Simulation summary

Crystal & Space group & Case & Method & Remark & Result \\
\hline
Al6 Se3 Te5 & Pm & - & SG4 & - & density of states within about 0.4 eV of the Fermi energy 0.199 states/eV per atom \\
In4GaP5 & I-4 & (100) surface, 13.7 Å film & hybrid DFT (HSE06) & - & electron affinity 3.19 eV \\
Ca1 In4 Mg1 Ni2 & Amm2 & (010) surface, 4.2 Å thick & DFT (r2SCAN) & - & work function Φ 3.44 eV \\
TiV2Mo & F-43m & (110) surface, 6.5 Å film & DFT (LDA) & doubtful: it includes the strain energy of another functional's geometry & γ_surf 2.67 J/m² \\
Ru2 V1 Zn1 & Fm-3m & neutral Vac(Zn) center, 32 atoms per supercell & DFT (r2SCAN) & - & density of states within about 0.4 eV of the Fermi energy 0.887 states/eV per atom \\
Al1 Cu1 Pt2 & P4/mmm & Fe(Al) center, 1 out of 8 & r2SCAN+rVV10 & - & energy of substitution 1.86 eV \\
Hf1 O11 Sr4 Ti3 & Pm & - & r2SCAN+D3(BJ)-ATM & - & density of states within about 0.4 eV of the Fermi energy 0.214 states/eV per atom; spin polarization near E_F 46.95 %; maximum local spin moment 0.471 Bohr magnetons \\
Nb8 Pd1 & Fmmm & - & DFT-PBEsol & - & lowest optical phonon frequency at Γ (imaginary shown as negative) 116.5 cm^-1 \\
Hf1 S4 Zr1 & C2/c & neutral S(i) center, 36-site supercell, all Δμ = 0 relative to the elemental phases & r2SCAN+D3(BJ) & - & formation enthalpy 1.22 eV \\
Al1 C1 La1 Y2 & P4/mmm & neutral V(C) center, 40-site supercell, all Δμ = 0 relative to the elemental phases & hybrid DFT (HSE06) & doubtful: it includes the strain energy of another functional's geometry & formation enthalpy 0.94 eV \\
O3 Sn1 Ta1 & C2 & (100) surface, 5.2 Å thick & DFT-PBEsol & - & ionization potential 5.62 eV \\
Nb1 Ta1 W6 & Imm2 & (010) surface, 6.7 Å thick & hybrid DFT (HSE06) & - & work function Φ 4.92 eV \\
Al1 Ga1 In1 Sb3 & Cm & Se(Sb) center (next to 1 Al, 1 Ga and 2 In), 1 out of 18 & TASK & - & calculated maximum gap around the Fermi energy 0.918 eV; calculated HOMO-LUMO gap 0.000 eV \\
Cd2HgSTe2 & I-4m2 & - & DFT-PBEsol & - & bulk modulus B_0 47 GPa \\
Bi1 Pd4 Pt4 & I4/mmm & neutral H(i) center, 27-site supercell, all Δμ = 0 relative to the elemental phases & r2SCAN+SOC & doubtful: it includes the strain energy of another functional's geometry & formation enthalpy 0.29 eV \\
Fe1 Ge2 Y1 & R-3m & neutral V(Y) center, 32-site supercell, all Δμ = 0 relative to the elemental phases & r2SCAN+rVV10 & not the ground state & formation enthalpy 3.46 eV \\